| Compound | Space group | System | Theory | Remark | Result |
|---|---|---|---|---|---|
| yttrium oxide bromide (YOBr) | R-3m | - | DD-r2SCANH | - | theoretical band gap 5.99 eV |
| In4SnSe8 | R3m | - | PET-MAD-S 1.6 (machine-learned potential) | - | energy of formation -0.61 eV/atom |
| B4NP2As | P3m1 | - | PET-MAD-S 1.6 (machine-learned potential) | - | volume 10.8 Å³/atom |
| TiCrP | P-62m | +2.4% biaxial strain in the (0001) plane, other dimensions held | MS-B86bl | - | density of states within about 0.2 eV of the Fermi level 0.533 states/eV per atom; energy relative to the unstrained cell 21.62 meV/atom; mean in-plane stress, positive in tension 10.99 GPa |
| Be2Ge2PSbAs2 | P1 | ordered, space group P1, 58% unlike pairs | MACE-MPA-0 (machine-learned potential) | - | transverse speed of sound in a polycrystal 2.784 km/s; elastic Debye temperature 335.9 K |
| Sn2BiScSe2S3 | Cm | biaxially strained by +1.2% in the (001) plane | r²SCAN | - | theoretical smallest direct gap 0.822 eV |
| Zn2V2Se3S3 | Pm | - | GGA-PBEsol | doubtful: it relaxed to a cell whose proportions differ from the given one's by over 8% | volume 18.8 Å³/atom |
| C6H16O4P2 | P-1 | at a pressure of 4 GPa | GLLB-SC | - | theoretical band gap 5.41 eV |